DFT results

SiO2 on Si(001), Si dangling bond (backed by three Si, a model of the Pb1 centre) near the interface, 0.6 Å into the Si from interface 2, total charge 0, reaction: Si-H + HCl → Si-Cl + H2
functional: RPBE + transition-state theory with a kT/h prefactor
remark: one path at one site in one model; not checked against measurements
order of magnitude, log10(k/s⁻¹), of the forward rate with zero-point vibrational energy correction at 125 °C: 2.3
order of magnitude, log10(k/s⁻¹), of the forward rate with zero-point vibrational energy correction at 400 °C: 6.9
log10(k_rev/s⁻¹) with zero-point energy correction at 125 °C: -7.1
log10(k_rev/s⁻¹) with zero-point energy correction at 400 °C: 1.3

a Si dangling bond (backed by two N and one O) near the interface of Si2N2O on Si(001), 3.5 Å into the amorphous Si2N2O from interface 1, total charge 0, reaction: Si• + H2O → Si-OH + H
functional: r2SCAN + transition-state theory with a kT/h prefactor
remark: one path at one site in one model; the released atom ends up bonded, not free; not checked against measurements
order of magnitude, log10(k/s⁻¹), of the forward rate with zero-point vibrational energy correction at 125 °C: 1.0
order of magnitude, log10(k/s⁻¹), of the forward rate with zero-point vibrational energy correction at 400 °C: 6.1
log10(k_rev/s⁻¹) with zero-point energy correction at 125 °C: -3.0
log10(k_rev/s⁻¹) with zero-point energy correction at 400 °C: 3.7

regular Si-N bond near the interface of nitrided SiO2 on the polar faces of 4H-SiC, 0.3 Å into the amorphous SiO2 from interface 1, the Si face, (0001), of 4H-SiC against nitrided SiO2, total charge 0, reaction: Si-N + H2 → Si-H + H-N
functional: RPBE + transition-state theory with a kT/h prefactor
remark: one path at one site in one model; more than one step, with one saddle converged; not checked against measurements
order of magnitude, log10(k/s⁻¹), of the forward rate with zero-point vibrational energy correction at 125 °C: -9.4
order of magnitude, log10(k/s⁻¹), of the forward rate with zero-point vibrational energy correction at 400 °C: 0.0
log10(k_rev/s⁻¹) with zero-point energy correction at 125 °C: 2.0
log10(k_rev/s⁻¹) with zero-point energy correction at 400 °C: 6.7

Si₂Ge-back-bonded Ge dangling bond near the interface of SiO2 with strain-free Si0.5Ge0.5(001), 1.4 Å into the Si0.5Ge0.5 from interface 1, total charge 0, reaction: Ge• + H2 → Ge-H + H
functional: RPBE + transition-state theory with a kT/h prefactor
remark: one path at one site in one model; the released atom ends up bonded, not free; the same calculation in HSE06 missed its lab check
order of magnitude, log10(k/s⁻¹), of the forward rate with zero-point vibrational energy correction at 125 °C: -3.5
order of magnitude, log10(k/s⁻¹), of the forward rate with zero-point vibrational energy correction at 400 °C: 3.4
log10(k_rev/s⁻¹) with zero-point energy correction at 125 °C: 2.9
log10(k_rev/s⁻¹) with zero-point energy correction at 400 °C: 7.2

O dangling bond (backed by one Si) near the interface of SiO2 on Si0.75Ge0.25(001) strained to Si, 5.3 Å into the amorphous SiO2 from interface 1, total charge 0, reaction: O-H → bare O + H on a nearby anion
functional: RPBE + transition-state theory with a kT/h prefactor
remark: one path at one site in one model; not checked against measurements
order of magnitude, log10(k/s⁻¹), of the forward rate with zero-point vibrational energy correction at 125 °C: -20.0
order of magnitude, log10(k/s⁻¹), of the forward rate with zero-point vibrational energy correction at 400 °C: -6.3
log10(k_rev/s⁻¹) with zero-point energy correction at 125 °C: 9.3
log10(k_rev/s⁻¹) with zero-point energy correction at 400 °C: 11.0

regular O site near the interface between amorphous InGaZnO4 and amorphous SiO2 on top of it, 4.2 Å into the amorphous InGaZnO4 from interface 1, total charge +1, reaction: O-H → H on another O, sought towards the channel's middle
functional: HISS + transition-state theory with a kT/h prefactor
remark: one path at one site in one model; the reactants have a lower arrangement; not checked against measurements
order of magnitude, log10(k/s⁻¹), of the forward rate with zero-point vibrational energy correction at 125 °C: 9.4
order of magnitude, log10(k/s⁻¹), of the forward rate with zero-point vibrational energy correction at 400 °C: 11.1

an N vacancy near the interface of Si3N4 on Si(001), 2.1 Å into the amorphous Si3N4 from interface 1, total charge +1, reaction: among the atoms of the N vacancy + H2, a step that breaks Si-Si and H-H and forms Si-H and Si-H
functional: HSE06 + transition-state theory with a kT/h prefactor
remark: one path at one site in one model; a more direct path may be much lower; not checked against measurements
order of magnitude, log10(k/s⁻¹), of the forward rate with zero-point vibrational energy correction at 125 °C: -1.7
order of magnitude, log10(k/s⁻¹), of the forward rate with zero-point vibrational energy correction at 400 °C: 4.5
log10(k_rev/s⁻¹) with zero-point energy correction at 125 °C: -15.9
log10(k_rev/s⁻¹) with zero-point energy correction at 400 °C: -3.9

regular O site near the interface between amorphous In2O3 and amorphous HfO2 on top of it, 5.4 Å into the amorphous HfO2 from interface 1, total charge +1, reaction: O-H → H on another O, sought towards the channel's middle
functional: r2SCAN + transition-state theory with a kT/h prefactor
remark: one path at one site in one model; not checked against measurements
order of magnitude, log10(k/s⁻¹), of the forward rate with zero-point vibrational energy correction at 125 °C: 9.3
order of magnitude, log10(k/s⁻¹), of the forward rate with zero-point vibrational energy correction at 400 °C: 11.0
log10(k_rev/s⁻¹) with zero-point energy correction at 125 °C: 4.8
log10(k_rev/s⁻¹) with zero-point energy correction at 400 °C: 8.4

a Si dangling bond (backed by three N) near the interface of Si3N4 on the polar faces of GaN, 1.0 Å into the amorphous Si3N4 from interface 2, the N face, (000-1), of GaN against Si3N4, total charge 0, reaction: Si• + H2O → Si-OH + H
functional: r2SCAN + transition-state theory with a kT/h prefactor
remark: one path at one site in one model; the released atom ends up bonded, not free; not checked against measurements
order of magnitude, log10(k/s⁻¹), of the forward rate with zero-point vibrational energy correction at 125 °C: 10.9
order of magnitude, log10(k/s⁻¹), of the forward rate with zero-point vibrational energy correction at 400 °C: 11.9

dangling bond on a Ga atom back-bonded to two As and one O, near the interface between Al2O3 and GaAs(001) terminated by Ga, 0.8 Å into the GaAs from interface 1, the upper cation-terminated (001) face of GaAs against Al2O3, total charge 0, reaction: Ga• + H2O → Ga-OH + H
functional: LC-ωPBE + transition-state theory with a kT/h prefactor
remark: one path at one site in one model; the released atom ends up bonded, not free; an end point may not be fully relaxed; more than one step, with one saddle converged; not checked against measurements
order of magnitude, log10(k/s⁻¹), of the forward rate with zero-point vibrational energy correction at 125 °C: 2.3
order of magnitude, log10(k/s⁻¹), of the forward rate with zero-point vibrational energy correction at 400 °C: 6.9

a C dangling bond (backed by three Si) near the interface of Al2O3 on 4H-SiC(0001), 0.9 Å into the 4H-SiC from interface 2, the C face, (000-1), of 4H-SiC against Al2O3, total charge +1, reaction: among the atoms of C-H + H in a bond of the channel, a step that breaks C-Si, C-H and Al-H and forms C-H and C-Al
functional: HISS + transition-state theory with a kT/h prefactor
remark: one path at one site in one model; a more direct path may be much lower; the reactants have a lower arrangement; the same calculation in HSE06 missed its lab check
order of magnitude, log10(k/s⁻¹), of the forward rate with zero-point vibrational energy correction at 125 °C: -8.5
order of magnitude, log10(k/s⁻¹), of the forward rate with zero-point vibrational energy correction at 400 °C: 0.5

an O vacancy near the interface of amorphous Hf0.5Zr0.5O2 on amorphous SiO2, 0.3 Å into the amorphous Hf0.5Zr0.5O2 from interface 1, total charge +1, reaction: H in the O vacancy → the vacancy + H on a nearby anion
functional: HSE06 + transition-state theory with a kT/h prefactor
remark: one path at one site in one model; an end point may not be fully relaxed; not checked against measurements
order of magnitude, log10(k/s⁻¹), of the forward rate with zero-point vibrational energy correction at 125 °C: -12.7
order of magnitude, log10(k/s⁻¹), of the forward rate with zero-point vibrational energy correction at 400 °C: -2.0

regular O atom near the interface of amorphous Al2O3 on β-Ga2O3(-201), 3.4 Å into the amorphous Al2O3 from interface 2, total charge +1, reaction: O-H → H on another O, sought towards the channel's middle
functional: HSE06 + transition-state theory with a kT/h prefactor
remark: one path at one site in one model; not checked against measurements
order of magnitude, log10(k/s⁻¹), of the forward rate with zero-point vibrational energy correction at 125 °C: 7.6
order of magnitude, log10(k/s⁻¹), of the forward rate with zero-point vibrational energy correction at 400 °C: 10.0

regular Si-O bond near the a-HfO2/a-SiO2 interface, 1.3 Å into the amorphous SiO2 from interface 1, total charge 0, reaction: Si-O + a free H atom → Si• + H-O
functional: HSE06 + transition-state theory with a kT/h prefactor
remark: one path at one site in one model; the bonds that change differ from those named; the path may cross electronic states; an end point may not be fully relaxed; more than one step, with one saddle converged; not checked against measurements
order of magnitude, log10(k/s⁻¹), of the forward rate with zero-point vibrational energy correction at 125 °C: -11.3
order of magnitude, log10(k/s⁻¹), of the forward rate with zero-point vibrational energy correction at 400 °C: -1.2

Si dangling bond (backed by three N) near the interface of SiO2 on Si3N4, 2.0 Å into the amorphous Si3N4 from interface 1, total charge 0, reaction: Si-H → bare Si + H on a nearby anion
functional: HISS + transition-state theory with a kT/h prefactor
remark: one path at one site in one model; not checked against measurements
order of magnitude, log10(k/s⁻¹), of the forward rate with zero-point vibrational energy correction at 125 °C: -32.3
order of magnitude, log10(k/s⁻¹), of the forward rate with zero-point vibrational energy correction at 400 °C: -13.6

O vacancy near the interface between amorphous Al2O3 and bixbyite In2O3(001), Al2O3 on top, 1.9 Å into the amorphous Al2O3 from interface 1, total charge +1, reaction: H in the O vacancy → the vacancy + H on a nearby anion
functional: HSE06 + transition-state theory with a kT/h prefactor
remark: one path at one site in one model; not checked against measurements
order of magnitude, log10(k/s⁻¹), of the forward rate with zero-point vibrational energy correction at 125 °C: -14.3
order of magnitude, log10(k/s⁻¹), of the forward rate with zero-point vibrational energy correction at 400 °C: -3.0
log10(k_rev/s⁻¹) with zero-point energy correction at 125 °C: 10.6
log10(k_rev/s⁻¹) with zero-point energy correction at 400 °C: 11.8